Simulation summary

monoclinic InGaZnO4 (P2/m, monoclinic), nearest-neighbor F_i–H_i pair, Ga and Zn ordered in rows, charge 0, C1 symmetry, local vibrational mode: the highest of 6, mainly a stretch of O-H; RPBE at r2SCAN's lattice; harmonic frequency calculated in the 84-atom host supercell with one k-point 3474 cm^-1
dried a-SiO2 with strained, exposed Si atoms and 1.4 free OH groups per nm², surface Si atom (bonded to 3 O, and to O of the adsorbate; 3.0 Å below the adsorbate-free surface's top heavy atom) beside reacted butanal (inserted into a surface Si-O bond), coverage 0.69 per nm²; r2SCAN+rVV10 (remark: one small patch, and a learned potential made the glass; the surface is metastable, as it has a lower form; other products may be lower); d_min(Si–O) 1.62 angstrom; longest Si–O bond length 1.63 angstrom; d(Si–O_ads) 1.63 angstrom
gas-phase dissociative ionization e⁻ + GeH2(vinyl) → GeH(vinyl)⁺ (rearranged) + H + 2 e⁻; PBE0-D3(BJ)//ωB97X-D3(BJ) (remark: not checked against measurements); thermodynamic energy threshold E_thr at 0 K 9.51 eV
hydrogenated amorphous silicon carbonitride (SiCN:H) with 39% H (modelled as Si36N22C28H54), one NH3 molecule, at one cell's bottleneck, centred 1.84 Å from the nearest atom of the undisturbed glass, closest contact H to H 1.97 Å; transition-state theory on r2SCAN+rVV10 (remark: not checked against measurements; the glass is a bond-switching model; may hold only below about 10^4 Pa; uncertain by an order of magnitude or more; a real film may be far more permeable); common logarithm of that cell's permeation coefficient in mol/(m s Pa) for a dilute gas at 25 °C -15.1
(0001) surface of β-Si3N4 with NH2 and NH coverages of 6.0 and 6.0 nm⁻², Al atom (in C4H10Al; bonded to 2 C, and to 3 N of the surface) of the adsorbed product of the step N-H* + AlEt3 → N-AlEt2* + C2H6, coverage 0.67 per nm²; r2SCAN ΔSCF on r2SCAN+rVV10 geometries (remark: its lab check passed, but had no case like this; its calibration, in a metal, may not carry over; the product may have lower forms); Al 2p3/2 binding energy (referenced to the vacuum level of the adsorbate-free surface, calibrated to one measured line) 76.51 eV
amorphous In-Ga-Zn-O (In:Ga:Zn = 2:1:1), In atom (neighbours O at 2.13, 2.16, 2.22, 2.24, 2.25, 2.28 and 2.45 Å; nearest metal Ga at 3.00 Å; 3.58 Å from the defect) at an O vacancy holding one H (charge 0; as H on metal; the missing O was bonded to 3 In and 1 Ga; nearest metals In at 1.8 Å, In at 2.4 Å, Ga at 2.5 Å, In at 3.5 Å and In at 3.6 Å); HSE06 on r2SCAN geometries (remark: a learned potential made the glass; this form is never the stable one in HSE06); s contribution to the local spin moment in the PAW sphere 0.003 electrons; atomic p spin population (PAW sphere) 0.002 electrons; net spin of d character in the atom's projector augmented-wave sphere 0.001 electrons
adlayer of dmpd on Ru(0001), 1.59 nm² cell, dmpd: 2,4-dimethylpentadienyl; rev-vdW-DF2; work function Φ at 0.6 nm⁻² 4.45 eV; average net Bader charge on each adsorbate at 0.6 nm^-2 -0.58 e; work function Φ at 1.3 nm⁻² 3.85 eV; average net Bader charge on each adsorbate at 1.3 nm^-2 -0.66 e; work function Φ at 1.9 nm⁻² 3.51 eV; average net Bader charge on each adsorbate at 1.9 nm^-2 -0.71 e
diamond cubic Si, point defect N_Si, neutral, 1 unpaired electron, N relaxed off the site, 1e20 defects/cm³; r2SCAN + T-matrix and Boltzmann transport (remark: this method missed its lab check; leaves out scattering by the defect's spin or reorientation); average phonon-defect scattering rate at 1 THz 0.13 ns⁻¹; average phonon-defect scattering rate at 1.5 THz 0.71 ns⁻¹; average phonon-defect scattering rate at 2 THz 2.6 ns⁻¹; average phonon-defect scattering rate at 3 THz 29 ns⁻¹; average phonon-defect scattering rate at 4 THz 86 ns⁻¹; average phonon-defect scattering rate at 6 THz 130 ns⁻¹
interfacial Co at coincident Cu(111)/w-AlN(000-1) (N-terminated), one solute atom per 0.72 nm², matched at 13:9 surface cells, rotated by 13.9°, AlN strained by -2.2% and -2.2%; RPBE (remark: not checked against measurements; an idealized interface, with no sites tried inside the AlN); solute binding energy at the most stable site relative to a substitutional site in bulk Cu, negative if bound -0.06 eV
gas-phase dissociative electron attachment e⁻ + Te(SiMe3) → Te⁻ + SiMe3; CCSD(T)//ωB97X-D3(BJ) (remark: not checked against measurements); thermodynamic energy threshold E_thr at 0 K 0.98 eV
baddeleyite (ZrO2), point defect Os_Zr, in its lowest form at each charge; HSE (remark: the supercell may bias an open shell's anisotropy; not checked against measurements); slope of defect formation energy vs. (001) biaxial tensile strain, charge state -1, Fermi level at VBM 13 meV/%; formation energy strain slope, uniaxial tension ∥ [100], q = -1, EF − E_VBM = 0 -41 meV/%
amorphous In-Ga-Zn-O (In:Ga:Zn = 1:1:4), O atom (of a hydroxyl; neighbours Zn at 2.01 Å (which has 4 O), Zn at 2.09 Å (5 O), In at 2.21 Å (6 O); H at 0.974 Å; 0.97 Å from the defect) at interstitial H (charge +1; as a hydroxyl; nearest metals Zn at 2.3 Å, Zn at 2.5 Å, Zn at 2.5 Å, In at 2.6 Å and Ga at 2.7 Å); r2SCAN with a full core hole (remark: such values missed their lab check; a learned potential made the glass); O K-edge onset energy relative to that of the same atom in the defect-free cell 1.89 eV; shift of the intensity-weighted mean energy of the O K-edge absorption vs. the same atom with the defect absent 1.11 eV
otherwise clean GaAs(110) surface, reaction AsH3(g) + CH3* → AsH2* + CH4(g) (exchange with a surface group; the molecule's H atom bonds to the surface group's C atom, and the rest of the molecule stays on the surface) at a surface Ga atom, a neighbouring As bears H, 1.35 nm² cell; r2SCAN+rVV10; Bader charge of the reacting Ga atom at the transition state 0.89 e; Bader charge of the reacting C atom at the transition state -0.42 e; Bader charge of the reacting As atom at the transition state 0.35 e; Bader charge of the reacting H atom at the transition state 0.13 e
amorphous In-Ga-Zn-O (In:Ga:Zn = 1:3:6), O atom (bonded to 1 In, 1 Ga and 1 Zn; 3.71 Å from the defect) at an O vacancy holding one H (charge -1; as H on metal; the missing O was bonded to 2 In, 1 Ga and 1 Zn; nearest metals In at 2.0 Å, Zn at 2.0 Å, Ga at 2.5 Å, In at 2.6 Å and Zn at 3.1 Å); HSE06 on r2SCAN geometries (remark: such values missed their lab check; a learned potential made the glass; the structure isn't a minimum in HSE06; metals trap two of the electrons, and in HSE06 such forms are almost never as stable as charge +1; includes a lasting rearrangement of the glass); ¹⁷O quadrupole coupling constant (C_Q) 6.28 MHz
orthorhombic Cu3Al (Pmmn, orthorhombic), exchange of a host Cu atom with a neighboring Cu vacancy, 2.56 Å jump with fractional vector 0, 0.5, 0, from the 4e Cu site to an equivalent one, with the a axis shorter than b; RPBE (remark: not checked against measurements); forward hop barrier 0.59 eV
HfO2(-111) (monoclinic phase, bare surface), reaction Hf* + Hacnac(g) → Hf(acnac)* + H* (on O) (acnac = 4-iminopent-2-en-2-olate) at a top Hf atom (originally bonded to 6 O), 1.31 nm² cell; HSE06-D3(BJ)//r2SCAN+rVV10 (remark: not checked against measurements); reaction energy of the ligand's uptake -2.61 eV
BF3 on the bare cobalt (0001) surface, coverage 1.19 per nm², intact; r2SCAN+rVV10 (remark: this method missed its lab check); binding energy to the surface (negative if bound) -0.30 eV
amorphous In-Ga-Zn-O (In:Ga:Zn = 1:3:2), 14 O atoms (those within 4 Å of the defect) at an O vacancy holding one H (charge +1; as H on metal; the missing O was bonded to 2 In, 1 Ga and 1 Zn; nearest metals In at 2.1 Å, In at 2.2 Å, Ga at 2.2 Å, Zn at 2.6 Å and Zn at 3.6 Å); r²SCAN (remark: not checked against measurements; a learned potential made the glass; without the cell's charged background, about 0.2 eV higher per unit of positive charge); average initial-state O 1s BE shift vs. the same atoms in the defect-free cell 0.21 eV
clean Mo(110) surface, surface Mo atom (bonded to 10 Mo, and to 2 C of the adsorbate; level with the adsorbate-free surface's top heavy atom; one of 2 alike) beside intact adsorbed 3-hexyne, coverage 0.89 per nm²; RPBE ΔSCF on r2SCAN+rVV10 geometries (remark: its lab check passed, but had no case like this); Mo 3d5/2 core-level binding energy (CLBE, Fermi-level reference, aligned to one measured peak) 227.83 eV; Mo 3d5/2 CLS relative to the substrate component -0.06 eV
cubic SiC (F-43m, cubic), B_C at the (111) CTB, a rotation twin, charge -1; r²SCAN (remark: not checked against measurements); dopant segregation energy at the site closest to the fault plane, taken from the side of the polar fault with the lower dopant energy, negative values meaning segregation is favored 0.102 eV; minimum segregation energy over sites near the planar fault, for the side of the polar fault on which the defect has the lower energy, negative if bound to the fault -0.033 eV
bare W(110), reaction Zr(NMe2)4 → C8H23N4Zr* + H* (by C-H scission; Zr(NMe2)4 = tetrakis(dimethylamido)zirconium) at a full inhibitor layer of butanethiol (bound by BuSH → C4H9* + S* + ½ H2; 2.7 per nm²), less one molecule per cell,, 1.48 nm² cell; optB88-vdW//r2SCAN+rVV10 (remark: not checked against measurements; other bonds change too; the top may be a constrained point on the way into the layer); transition-state level, with the zero of energy at the separated reactants -1.00 eV; shift of the transition-state energy by the inhibitor, inhibited less uninhibited surface, each at its best site 2.09 eV
wurtzite Al0.75Sc0.25N with Mg on 2.08% of the cation sites and Hf on 2.08% of the cation sites, stress-free, one quasi-random Al34Sc12HfMgN48 cell; HSE; static relative permittivity εr normal to c at constant strain 9.02; c-axis static dielectric constant, strain-clamped 12.12
SiH2I_ads → SiH2_ads + I_ads on silicon-terminated TiSi2(111) with the C54 structure; RPBE//rev-vdW-DF2 (remark: not checked against measurements); ΔEr (each adsorbed species calculated separately) -0.11 eV
gaseous Sr(C5Me5), name: (pentamethylcyclopentadienyl)strontium; ωB97M-V//ωB97X-D3(BJ); Sr 5s character of the vertically ionized orbital 92 %; proportion of the orbital losing an electron on vertical ionization that is not described by the free atoms' occupied shells 6 %; r_rms (ionized orbital, vertical ionization) 2.5 angstrom
clean TiN(100), reaction [C5HF6O2]* + MoO2Cl2 → Cl* + [C5HF6O2]MoO2Cl* at a full inhibitor layer of hexafluoroacetylacetone (enol) (bound by Hhfac → C5HO2F6* + ½ H2; 2.8 per nm²), 1.78 nm² cell; optB88-vdW//r2SCAN+rVV10 (remark: not checked against measurements; its electronic state is in doubt; other bonds change too); reaction energy with the products still adsorbed, referenced to the separated reactants 0.46 eV
amorphous In-Ga-Zn-O (In:Ga:Zn = 5:1:3), O atom (neighbours Ga at 1.90 Å (which has 5 O), Zn at 2.16 Å (4 O), In at 2.16 Å (5 O), Zn at 2.17 Å (5 O); 2.49 Å from the defect) at an O vacancy (charge +2; the missing O was bonded to 3 In and 1 Ga; nearest metals In at 2.3 Å, In at 2.3 Å, Ga at 2.5 Å, In at 2.6 Å and In at 3.4 Å), 1 eV broadening, energy scale calibrated to ZnO's measured peak; r2SCAN with a full core hole (remark: not checked against measurements; a learned potential made the glass); peak absorption cross section at the oxygen K edge (1st peak out of 3) 1.28 Mb; peak absorption cross section at the oxygen K edge (2nd peak out of 3) 0.59 Mb; peak absorption cross section σ_peak at the oxygen K edge (3rd peak out of 3) 0.56 Mb
aqueous SiH(GeH3)2-GeH3 + OH⁻ reaction (Si–Ge cleavage, SiGe cluster model), 3 further explicit waters, etchant at 1 mol/L, associative path; ωB97M-V/SMD//B3LYP-D4 (remark: this method missed its lab check; ωB97M-V's barriers for Ge and SiGe are far above those from measured etch rates); gas-phase electronic contribution to ΔG‡ at 25 °C -94.4 kJ/mol; contribution of implicit solvation to the free energy of activation at 25 °C 79.7 kJ/mol; ΔZPE‡ at 25 °C 11.2 kJ/mol; thermal enthalpy correction to ΔG‡ (excluding ZPE) at 25 °C -2.4 kJ/mol; −TΔS‡ at 25 °C 60.4 kJ/mol
bare α-Al2O3(0001), band of the C-H stretch of CH3 bonded to N (the 2nd highest in wavenumber of 3 such; 2 modes per cell) at the reacting site after the step SiMe3(NMe2) → SiMe3* + NMe2*, 1.4 nm² cell; GGA-PBEsol (remark: not checked against measurements; the product may have lower forms; rough, from few k-points); in-plane IR intensity per cell (x + y) 59 km/mol
aqueous conversion of [Cu(C2H2N3)(H2O)4]⁺ (square pyramidal, doublet, ligand bound by 1 ring N) to [Cu(C2H2N3)(H2O)3]⁺ (square planar, doublet, ligand bound by 1 ring N), balanced by liquid water; ligand, in any protonation state: 1,2,3-triazole; PBE0-D3(BJ)/SMD//B3LYP-D4 with no outer waters (remark: not checked against measurements); standard Gibbs energy change at 25 °C 8.2 kJ/mol
gaseous RuMeCl3, name: trichloro(methyl)ruthenium; ωB97M-V without VV10//ωB97X-D3(BJ) (remark: not checked against measurements; a ground state's spin is unsure); isotropic static electronic polarizability 15.2 Å^3
Al(N(CH3)2)3* + TiBr4* → Al(N(CH3)2)3Br* + TiBr3* on the Al-terminated Al3Ti(110) surface; rev-vdW-DF2 (remark: this method missed its lab check; the program warned about an electronic state); activation barrier with respect to the separately adsorbed reactants 1.14 eV
gas-phase reaction [Hf(vinyl)4]2 → 2 Hf(vinyl)4; ωB97M(2)//PBE0-D3(BJ) (remark: not checked against measurements); Δ_dissH(298 K) 74.3 kJ/mol